BLYP gives ordered ZrGe₀.₅Si₀.₅S (P4̄m2) (biaxial ε_∥ = +1.6%, (001) plane) a strain energy per atom of 6.197 meV/atom and a mean in-plane stress (negative in compression) of 3.346 GPa.
DFT (PBEsol) gives BiAlO3 (R3m) (+2.4% biaxial strain in the (0001) plane) a strain energy per atom of 13.94 meV/atom and a mean in-plane stress (negative in compression) of 8.261 GPa.